Calculated properties

Within r²SCAN, AlAu2 (space group Pnma) is found to have a colour parameter L* of 85, a CIELAB red-green coordinate a* of 1, a b* coordinate in CIELAB colour space of 0.00 and a CIELAB chroma C* of 1.

Ta2Ni9Ge (space group P4/mmm) was studied in r²SCAN, where its colour parameter L* equals 81, its CIELAB red-green coordinate a* equals 1, its b* coordinate in CIELAB colour space equals -2 and its CIELAB chroma C* equals 2.

Within r²SCAN, Ga2ZnNi2 (space group P4/mbm) is found to have a colour parameter L* of 81, a CIELAB red-green coordinate a* of -1, a b* coordinate in CIELAB colour space of 9 and a CIELAB chroma C* of 9.

Zr2Co5B4 (space group Fmmm) was studied in r²SCAN, where its colour parameter L* equals 77, its CIELAB red-green coordinate a* equals 3, its b* coordinate in CIELAB colour space equals 4 and its CIELAB chroma C* equals 5.

Within r2SCAN+rVV10, PtPd2Se6 (space group C2/m) is found to have a colour parameter L* of 76, a CIELAB red-green coordinate a* of 2, a b* coordinate in CIELAB colour space of -2 and a CIELAB chroma C* of 3.

Within r²SCAN, Cu4SrSi (space group Cmmm) is found to have a colour parameter L* of 80, a CIELAB red-green coordinate a* of 2, a b* coordinate in CIELAB colour space of 11 and a CIELAB chroma C* of 11.

Pt2LuSi2 (space group I4/mmm) was studied in r²SCAN, where its colour parameter L* equals 76, its CIELAB red-green coordinate a* equals 1, its b* coordinate in CIELAB colour space equals 4 and its CIELAB chroma C* equals 4.

Nb3W13 (space group Amm2) was studied in r²SCAN, where its colour parameter L* equals 79, its CIELAB red-green coordinate a* equals 1, its b* coordinate in CIELAB colour space equals 3 and its CIELAB chroma C* equals 3.

Within r²SCAN, Ag3Sc (space group Pm-3n) is found to have a colour parameter L* of 83, a CIELAB red-green coordinate a* of -1, a b* coordinate in CIELAB colour space of 17 and a CIELAB chroma C* of 17.

Within r²SCAN, AlZn2Zr3 (space group P4/mmm) is found to have a colour parameter L* of 77, a CIELAB red-green coordinate a* of 2, a b* coordinate in CIELAB colour space of 0.00 and a CIELAB chroma C* of 2.

NbTaSb4 (space group Cm) was studied in r²SCAN, where its colour parameter L* equals 75, its CIELAB red-green coordinate a* equals 1, its b* coordinate in CIELAB colour space equals -2 and its CIELAB chroma C* equals 2.

Within r²SCAN, CaPd3In2 (space group P63/mmc) is found to have a colour parameter L* of 79, a CIELAB red-green coordinate a* of 10, a b* coordinate in CIELAB colour space of 12 and a CIELAB chroma C* of 16.

Within r²SCAN, Zn5OsSc6 (space group Cmmm) is found to have a colour parameter L* of 75, a CIELAB red-green coordinate a* of -1, a b* coordinate in CIELAB colour space of -1 and a CIELAB chroma C* of 2.

Within r²SCAN, Zn4AuCu15 (space group P4/mmm) is found to have a colour parameter L* of 88, a CIELAB red-green coordinate a* of 2, a b* coordinate in CIELAB colour space of 15 and a CIELAB chroma C* of 16.

Within r²SCAN, Au6MgGe2 (space group C2/m) is found to have a colour parameter L* of 84, a CIELAB red-green coordinate a* of 0.00, a b* coordinate in CIELAB colour space of 4 and a CIELAB chroma C* of 4.

AlPtZr2 (space group Amm2) was studied in r²SCAN, where its colour parameter L* equals 76, its CIELAB red-green coordinate a* equals 4, its b* coordinate in CIELAB colour space equals 2 and its CIELAB chroma C* equals 5.